Computed values

Calculations on N substituting for O in rhombohedral LAO (space group R-3c, no. 167) (total magnetic moment 1 μB for q = +2 and 2 μB for q = +1, metastable configuration at q = +1) with r²SCAN (remark: one charge is never the lowest (negative U); a lower electronic state was found; from an extrapolated curve; such barriers missed their lab check, and real ones can be far lower) yield a classical thermal barrier for electron capture from the 1D configuration-coordinate model, starting charge state +2 of 0.08 eV, a Marcus-theory energy barrier to electron capture, initial charge +2 of 0.10 eV and a Marcus barrier for valence-band hole capture by the +1 charge state of 1.36 eV. With DD-r2SCAN, we obtain for Mo substituting for Ti in antiferrodistortive STO (overall spin moment 2 μB when the defect charge is 0, 3 μB when it is -1) (remark: depends on the cell's size; may include a distortion of the host itself; such barriers missed their lab check, and real ones can be far lower) a classical thermal barrier for electron capture from the 1D configuration-coordinate model, starting charge state 0 of 0.00 eV, a Marcus-theory energy barrier to electron capture, initial charge 0 of 0.00 eV and a Marcus barrier for valence-band hole capture by the -1 charge state of 1.71 eV. With HSE06, we obtain for a pair made of C substituting for Si and B substituting for Si in β-silicon nitride (total magnetic moment 2 μB for q = +1 and 1 μB for q = 0, metastable configuration at q = +1) (remark: such barriers missed their lab check, and real ones can be far lower) a ΔEb for hole capture, q = 0 (classical, from potential energy curves along the configuration coordinate) of 0.07 eV. With r²SCAN, we obtain for Rh on Ga's site in zinc-blende GaAs (space group F-43m) (net spin 2 μB at charge 0 and 3 μB at charge -1) (remark: the spin is unsure; the carrier changes its orbital on the way; such barriers missed their lab check, and real ones can be far lower) a classical thermal barrier for electron capture from the 1D configuration-coordinate model, starting charge state 0 of 0.13 eV, a Marcus-theory energy barrier to electron capture, initial charge 0 of 0.16 eV and a Marcus barrier for valence-band hole capture by the -1 charge state of 0.46 eV. Calculations on interstitial Si in diamond cubic silicon (space group Fd-3m, no. 227) (overall spin moment 0 μB when the defect charge is 0, 1 μB when it is -1) with HSE06 (remark: such barriers missed their lab check, and real ones can be far lower) yield a classical thermal barrier for electron capture from the 1D configuration-coordinate model, starting charge state 0 of 0.00 eV and a Marcus-theory energy barrier to electron capture, initial charge 0 of 0.00 eV. Calculations on a pair made of a H interstitial defect and a Ga vacancy in monoclinic gallium(III) oxide (at the Ga site with 4 O neighbors (average distance 1.84 Å), spin moment 1 μB in the -1 charge state and 0 μB in the -2 charge state, with the -1 charge state in a metastable structure) with HISS (remark: such barriers missed their lab check, and real ones can be far lower) yield a classical thermal barrier for electron capture from the 1D configuration-coordinate model, starting charge state -1 of 0.48 eV and a Marcus-theory energy barrier to electron capture, initial charge -1 of 0.52 eV. Calculations on Pt substituting for Ti in rutile (titania) (overall spin moment 0 μB when the defect charge is 0, 1 μB when it is -1) with DD-r2SCAN (remark: depends on the cell's size; from an extrapolated curve; such barriers missed their lab check, and real ones can be far lower) yield a classical thermal barrier for electron capture from the 1D configuration-coordinate model, starting charge state 0 of 0.00 eV and a Marcus-theory energy barrier to electron capture, initial charge 0 of 0.00 eV. With HSE06, we obtain for a pair made of a substitutional N impurity and a substitutional Al impurity in α-germanium (overall spin moment 1 μB when the defect charge is -1, 0 μB when it is -2) (remark: one charge is never the lowest (negative U); the carrier changes its orbital on the way; such barriers missed their lab check, and real ones can be far lower) a classical thermal barrier for electron capture from the 1D configuration-coordinate model, starting charge state -1 of 0.00 eV, a Marcus-theory energy barrier to electron capture, initial charge -1 of 0.00 eV and a Marcus barrier for valence-band hole capture by the -2 charge state of 0.03 eV. With HISS, we obtain for a pair made of a H interstitial defect and W substituting for Hf in ordered Hf0.5Zr0.5O2 (space group Pc, no. 7) (total magnetic moment 1 μB for q = +2 and 2 μB for q = +1, metastable configuration at q = +2) (remark: the pair isn't bound at some charges; such barriers missed their lab check, and real ones can be far lower) a classical thermal barrier for electron capture from the 1D configuration-coordinate model, starting charge state +2 of 1.18 eV and a Marcus-theory energy barrier to electron capture, initial charge +2 of 1.10 eV. Calculations on a pair made of interstitial C and Cl substituting for C in 4H-silicon carbide (C_h site, net magnetic moment 0 μB at q = +1 and 1 μB at q = 0, not the lowest-energy form but a metastable one at q = +1) with HSE06 (remark: it has rearranged away from the named sites; from an extrapolated curve; such barriers missed their lab check, and real ones can be far lower) yield a classical thermal barrier for electron capture from the 1D configuration-coordinate model, starting charge state +1 of 0.07 eV. With r²SCAN, we obtain for Mg on Ga's site next to Zn on Ga's site in wurtzite GaN (space group P63mc) (net spin 1 μB at charge -1 and 0 μB at charge -2) (remark: the pair isn't bound at some charges; from an extrapolated curve; such barriers missed their lab check, and real ones can be far lower) a ΔEb for hole capture, q = -2 (classical, from potential energy curves along the configuration coordinate) of 0.27 eV. With DD-r2SCAN, we obtain for an Al vacancy in B3 aluminum arsenide (overall spin moment 3 μB when the defect charge is 0, 2 μB when it is -1) (remark: the spin is unsure; from an extrapolated curve; such barriers missed their lab check, and real ones can be far lower) a classical thermal barrier for electron capture from the 1D configuration-coordinate model, starting charge state 0 of 1.13 eV and a ΔEb for hole capture, q = -1 (classical, from potential energy curves along the configuration coordinate) of 0.42 eV. With HSE06, we obtain for Mn substituting for Al in 2H-aluminum nitride (overall spin moment 4 μB when the defect charge is 0, 5 μB when it is -1) (remark: such barriers missed their lab check, and real ones can be far lower) a classical thermal barrier for electron capture from the 1D configuration-coordinate model, starting charge state 0 of 1.73 eV, a Marcus-theory energy barrier to electron capture, initial charge 0 of 1.79 eV and a Marcus barrier for valence-band hole capture by the -1 charge state of 0.63 eV. Calculations on N substituting for O in monoclinic zirconium dioxide (at the O site with 3 Zr neighbors (average distance 2.09 Å), spin moment 1 μB in the +4 charge state and 0 μB in the +3 charge state, with the +3 charge state in a metastable structure) with HISS (remark: it has rearranged away from the named sites; one charge is never the lowest (negative U); the host also self-traps holes; such barriers missed their lab check, and real ones can be far lower) yield a ΔEb for hole capture, q = +3 (classical, from potential energy curves along the configuration coordinate) of 0.04 eV and a Marcus barrier for valence-band hole capture by the +3 charge state of 0.04 eV. Calculations on a pair made of a Ga vacancy and Hf substituting for In in IGZO (space group P2/m, no. 10) (cations ordered, In site, first shell of 6 O with mean distance 2.19 Å, m_tot = 2 μB at q = 0 and 1 μB at q = -1) with HSE06 (remark: one charge is never the lowest (negative U); from an extrapolated curve; such barriers missed their lab check, and real ones can be far lower) yield a classical thermal barrier for electron capture from the 1D configuration-coordinate model, starting charge state 0 of 0.12 eV and a ΔEb for hole capture, q = -1 (classical, from potential energy curves along the configuration coordinate) of 0.04 eV. With HSE06, we obtain for Rh substituting for In in bixbyite indium(III) oxide (In sublattice position coordinated by 6 O atoms, mean separation 2.18 Å, total spin magnetization 2 μB (charge state +2), 1 μB (charge state +1)) (remark: the carrier changes its orbital on the way; the host also self-traps holes; from an extrapolated curve; such barriers missed their lab check, and real ones can be far lower) a ΔEb for hole capture, q = +1 (classical, from potential energy curves along the configuration coordinate) of 0.02 eV.